Calculated properties

DFT-r2SCAN predicts that rhombohedral Li3CrU3S8 in No. 166 has a magnitude of the spin contribution to the chromium magnetic moment in the presence of SOC of 2.98 μ_B, a magnitude of the spin contribution to the uranium magnetic moment in the presence of SOC of 2.15 μ_B and a total spin moment M_spin with spin–orbit coupling (SOC) of 10.65 μB per formula unit. r²SCAN+U gives trigonal Ba3CdPu2O9 in No. 150 a magnitude of the spin contribution to the plutonium magnetic moment in the presence of SOC of 2.55 μ_B. r²SCAN+rVV10 predicts that trigonal TlAgIrBr6 in No. 149 has a magnitude of the spin contribution to the iridium magnetic moment in the presence of SOC of 0.00 μ_B and a total spin moment M_spin with spin–orbit coupling (SOC) of 0.00 μB per formula unit. DFT-r2SCAN predicts that monoclinic CuHgPuO5 in No. 15 has a magnitude of the spin contribution to the copper magnetic moment in the presence of SOC of 0.62 μ_B, a magnitude of the spin contribution to the plutonium magnetic moment in the presence of SOC of 1.67 μ_B and a total spin moment M_spin with spin–orbit coupling (SOC) of 0.91 μB per formula unit. DFT-r2SCAN predicts that quaternary Heusler MnCoNiSn has a magnitude of the spin contribution to the manganese magnetic moment in the presence of SOC of 3.79 μ_B, a magnitude of the spin contribution to the cobalt magnetic moment in the presence of SOC of 1.59 μ_B, a magnitude of the spin contribution to the nickel magnetic moment in the presence of SOC of 0.65 μ_B and a total spin moment M_spin with spin–orbit coupling (SOC) of 5.96 μB per formula unit. r²SCAN+U predicts that cubic RaSrMnWO6 in No. 216 has a magnitude of the spin contribution to the manganese magnetic moment in the presence of SOC of 4.23 μ_B. r²SCAN+U predicts that monoclinic Bi2MgVO6 in No. 14 has a magnitude of the spin contribution to the vanadium magnetic moment in the presence of SOC of 0.81 μ_B and a total spin moment M_spin with spin–orbit coupling (SOC) of 0.99 μB per formula unit. DFT-r2SCAN gives tetragonal Ni3IrPt4 in No. 139 a magnitude of the spin contribution to the nickel magnetic moment in the presence of SOC of 0.91 μ_B, a magnitude of the spin contribution to the iridium magnetic moment in the presence of SOC of 0.18 μ_B, a magnitude of the spin contribution to the platinum magnetic moment in the presence of SOC of 0.24 μ_B and a total spin moment M_spin with spin–orbit coupling (SOC) of 3.66 μB per formula unit. r²SCAN+U predicts that trigonal NiIrAsO6 in No. 163 has a magnitude of the spin contribution to the nickel magnetic moment in the presence of SOC of 1.71 μ_B, a magnitude of the spin contribution to the iridium magnetic moment in the presence of SOC of 0.65 μ_B and a total spin moment M_spin with spin–orbit coupling (SOC) of 0.20 μB per formula unit. r²SCAN+rVV10 predicts that monoclinic VOI2Br in No. 12 has a magnitude of the spin contribution to the vanadium magnetic moment in the presence of SOC of 0.56 μ_B and a total spin moment M_spin with spin–orbit coupling (SOC) of 0.33 μB per formula unit. DFT-r2SCAN predicts that orthorhombic Hf6MnAu2 in No. 26 has a magnitude of the spin contribution to the manganese magnetic moment in the presence of SOC of 1.02 μ_B. r²SCAN+rVV10 gives rhombohedral Pb2LaUS6 in No. 146 a magnitude of the spin contribution to the uranium magnetic moment in the presence of SOC of 1.08 μ_B. r²SCAN+U predicts that K2NaPuBr6 in P21/c has a magnitude of the spin contribution to the plutonium magnetic moment in the presence of SOC of 4.64 μ_B and a total spin moment M_spin with spin–orbit coupling (SOC) of 4.85 μB per formula unit. r²SCAN+rVV10 predicts that monoclinic CsPuVS4 in No. 11 has a magnitude of the spin contribution to the plutonium magnetic moment in the presence of SOC of 4.53 μ_B, a magnitude of the spin contribution to the vanadium magnetic moment in the presence of SOC of 0.93 μ_B and a total spin moment M_spin with spin–orbit coupling (SOC) of 5.84 μB per formula unit. r²SCAN+U predicts that rhombohedral RaNi3V2O8(OH)2 in No. 166 has a magnitude of the spin contribution to the nickel magnetic moment in the presence of SOC of 1.67 μ_B. r²SCAN+U+rVV10 predicts that orthorhombic Tl2VBr4 in No. 55 has a magnitude of the spin contribution to the vanadium magnetic moment in the presence of SOC of 2.58 μ_B and a total spin moment M_spin with spin–orbit coupling (SOC) of 3.00 μB per formula unit. r²SCAN+U gives rhombohedral MnReF6 in No. 148 a magnitude of the spin contribution to the manganese magnetic moment in the presence of SOC of 4.26 μ_B, a magnitude of the spin contribution to the rhenium magnetic moment in the presence of SOC of 1.44 μ_B and a total spin moment M_spin with spin–orbit coupling (SOC) of 2.06 μB per formula unit. DFT-r2SCAN predicts that tetragonal CuIr2O6 in No. 136 has a magnitude of the spin contribution to the copper magnetic moment in the presence of SOC of 0.79 μ_B. DFT-r2SCAN predicts that monoclinic CoNi4Pt3 in No. 12 has a magnitude of the spin contribution to the cobalt magnetic moment in the presence of SOC of 2.07 μ_B, a magnitude of the spin contribution to the nickel magnetic moment in the presence of SOC of 0.91 μ_B and a total spin moment M_spin with spin–orbit coupling (SOC) of 5.97 μB per formula unit. DFT-r2SCAN predicts that CoAuAl2 in P4/mmm has a magnitude of the spin contribution to the cobalt magnetic moment in the presence of SOC of 1.15 μ_B. DFT-r2SCAN gives orthorhombic Ni7Pt3 in No. 25 a magnitude of the spin contribution to the nickel magnetic moment in the presence of SOC of 0.85 μ_B, a magnitude of the spin contribution to the platinum magnetic moment in the presence of SOC of 0.31 μ_B and a total spin moment M_spin with spin–orbit coupling (SOC) of 6.36 μB per formula unit. DFT-r2SCAN predicts that HfTaMn4 in P-3m1 has a magnitude of the spin contribution to the hafnium magnetic moment in the presence of SOC of 0.16 μ_B. DFT-r2SCAN predicts that TaMnPt6 in P4/mmm has a magnitude of the spin contribution to the manganese magnetic moment in the presence of SOC of 4.23 μ_B, a magnitude of the spin contribution to the platinum magnetic moment in the presence of SOC of 0.12 μ_B and a total spin moment M_spin with spin–orbit coupling (SOC) of 4.97 μB per formula unit. DFT-r2SCAN predicts that tetragonal MnNiPtAl in No. 119 has a magnitude of the spin contribution to the manganese magnetic moment in the presence of SOC of 3.79 μ_B, a magnitude of the spin contribution to the nickel magnetic moment in the presence of SOC of 0.63 μ_B, a magnitude of the spin contribution to the platinum magnetic moment in the presence of SOC of 0.24 μ_B and a total spin moment M_spin with spin–orbit coupling (SOC) of 4.59 μB per formula unit.